First-principles data

formula & symmetry & method & density [g/cc] & decomposition energy (negative if stable) [meV/atom] & cohesive energy [eV/atom] & DOS at EF [per eV per atom] \\
\hline
In3Ir2Sc3 & P-62m, no. 189 & r2SCAN & 9.09 & 12 & 4.95 & 0.59 \\